Simulation summary

crystal, symmetry, functional, computed direct band gap [eV]
Ra3Cr2S6, "R-3c, no. 167", HSE06 hybrid DFT, 2.19
CuHg2BS4, I-4, HSE06 hybrid DFT, 1.29